According to r²SCAN, ZrZnTl [P6_3/mmc] has a bulk modulus of 103 GPa.
According to r2SCAN+rVV10, Mg11CdZn12O24 [Pm] has a V/N of 11.9 A^3/atom.
At the r²SCAN level, Cs2CaZnCl6 [Fm-3m] shows a high-frequency dielectric constant ε∞ (r2SCAN) of 2.98.
According to r²SCAN, AgSnF6 [P-1] has a G of 14 GPa and an elastic modulus of 35 GPa.
At the the study of a defect in HSE06 (with r2SCAN+rVV10's lattice and size correction) level, a hydrogen interstitial in Ba3ScSb3 [Cmce] shows a donor ionisation energy EC − ED calculated with HSE06 of 0.73 eV, a defect acceptor ionization energy EA − EV calculated with HSE06 of 0.61 eV, a distance of the deepest charge transition level from the closer band edge, calculated with HSE06 of 0.61 eV and a formation energy of interstitial H⁺ at the valence band maximum (HSE06, relative to H2 gas) of 0.61 eV.
At the r²SCAN level, BaGeN2 [C2/c] shows a V/N of 18.6 A^3/atom.
At the r²SCAN level, Ni3Ti-type TiPt3 shows an E_form of -0.92 eV per atom.
According to HSE, TlGdSe2 [R-3m] has a calculated bandgap of 1.88 eV.